Computed values

HSE06 predicts that AlB3N3P (P-6m2) has a calculated Eg^dir of 1.289 eV and a median optical transition energy of 6.776 eV.

HSE06 predicts that Al2Se3S2 (Cm) (+2% uniaxial strain along [010], other dimensions held) has a calculated Eg^dir of 3.011 eV, a mh* (harmonic average over directions) of 1.126 m_e, a ΔE vs. the undeformed cell of 2.749 meV atom⁻¹ and a longitudinal stress in uniaxial tension (+) or compression (−) of 1.861 GPa.

HSE06+D3(BJ) predicts that C7H10NO5P (P-1) has a calculated Eg^dir of 4.810 eV.

HSE06 predicts that InGa4PAs4 (R3m) (at a pressure of 2 GPa) has a calculated Eg^dir of 1.100 eV.

GAM gives hafnon (HfSiO4) (uniaxial [001] strain of +0.5%) a calculated Eg^dir of 5.547 eV.

HSEsol gives Cu2CdGeTe4 (I-4) (-1.5% biaxial strain in the (001) plane) a calculated Eg^dir of 0.448 eV.

PBEsol0 gives Sr2ScTaO6 (P4/mmm) a calculated Eg^dir of 3.496 eV.

HSE06 predicts that HgCdSSe (Cm) has a calculated Eg^dir of 0.915 eV.